Computed values

crystal & space group & method & result \\
\hline
hexagonal Au$_{10}$In$_{3}$ & P6$_{3}$/m, No. 176 & r2SCAN meta-GGA & unscreened plasma frequency 6.97 eV; square root of the mean-square Fermi velocity 10.9 ×10⁵ m/s; ρλ 11.7 ×10⁻¹⁶ Ω m²; smallest principal plasma frequency 6.01 eV; largest principal value of ω$_{p}$ 8.56 eV; ρ × λ (best axis) 8.29 ×10⁻¹⁶ Ω m² \\
orthorhombic nickel hydrogencyanamide & Pnnm, No. 58 & r2SCAN meta-GGA & formation energy per atom 0.03 eV/atom \\